Simulation summary

marcasite iron ditelluride, neutral missing Fe atom, simulation box of 24 atoms by HSE03 (remark: doubtful) → total spin moment per cell 2.543 Bohr magnetons
calcite-type nitrate of soda, neutral missing Na atom, simulation box of 40 atoms by DFT (r2SCAN) → total spin moment per cell 1 Bohr magnetons, maximum atom-resolved spin moment 0.054 Bohr magnetons